Calculated properties

[PBEsol with the coupling to phonons] LiZrRuGe (space group F4̄3m): linear specific heat coefficient = 22.19 mJ/(mol K²)
[PBEsol with the coupling to phonons] LiBeGe (space group F4̄3m): linear specific heat coefficient = 3.63 mJ/(mol K²)